Calculated properties

Calculations on monoclinic Cd3In2GaP3Se3 in #8 with DFT-LDA yield an effective mass of electrons of 0.03 m0.
With SevenNet-0 (machine-learned potential), we obtain for cubic Y-Co-Ga compound YCo4Ga in #216 an incompressibility of 140 GPa.
Calculations on cubic Ti-Mo-Pt compound Ti2MoPt in #225 with GGA-PBEsol (remark: without LO-TO splitting) yield a highest phonon wavenumber at q = 0 (without LO–TO splitting) of 268 cm-1.
Calculations on cubic Cd4SiGeO8 in #216 with MACE-MPA-0 (machine-learned potential) yield a lowest optical-branch frequency at the BZ center (negative for an imaginary mode) of 54.86 cm-1.
With HSE06 hybrid DFT, we obtain for orthorhombic Nb-W compound Nb3W5 in #65 a calculated band gap of 0.00 eV.
Calculations on monoclinic VSeCl in #11 with r2SCAN+D3(BJ) (remark: doubtful: it relaxed to a cell whose proportions differ from the given one's by over 8%) yield a largest on-site spin moment of 1.949 μ_B.
Calculations on K2Na2SSe in P4mm with vdW-DF-cx yield an effective mass of electrons of 0.27 m0.
With HSE06 hybrid DFT, we obtain for tetragonal Fe-Pt compound FePt4 in #87 (remark: without LO-TO splitting) a highest phonon wavenumber at q = 0 (without LO–TO splitting) of 182 cm-1.
Calculations on cubic Nd-Ni-Ag compound NdNi4Ag in #216 with PBEsol+U yield a net magnetic moment μ of 0.47 μB per atom.
Calculations on orthorhombic B6NP5 in #25 with GW (G0W0@r2SCAN) yield a calculated E_g^dir of 1.810 eV.
Calculations on FePt2Hg in P4/mmm (on the lattice of FePt2Zn) with WC yield a net magnetic moment μ of 0.88 μB per atom.
With r2SCAN meta-GGA, we obtain for rhombohedral GaGeBi in #166 a formation energy from the elements of 0.10 eV per atom.
Calculations on tetragonal Pd-Au-Sn compound PdAuSn in #107 (on the lattice of AgAuSn) with AM05 (remark: doubtful) yield a mean magnitude of the group velocity on the Fermi surface of 9.029 10⁵ m/s.
Calculations on monoclinic scandium indium aluminum nitride Sc2InAl3N6 in #6 with r2SCAN+D3(BJ)-ATM yield a directionally averaged hole effective mass (harmonic mean) of 0.550 m0.
With GGA-PBEsol, we obtain for hexagonal rubidium sodium hydride Rb5NaH6 in #189 a directionally averaged hole effective mass (harmonic mean) of 2.256 m0, a frequency of the highest optical mode at Γ in the computed cell of 799.6 cm-1, an energy relative to the composition-weighted average of NaH and RbH in their P63/mmc forms of 25.3 meV/atom, a Hill-averaged shear modulus G_H of 3.51 GPa, a VRH Young's modulus of 9.68 GPa and a Poisson's ratio (Voigt–Reuss–Hill average) of 0.379.
Calculations on Sn5C3Si2 in Cm with r2SCAN+SOC yield a calculated band gap of 0.00 eV.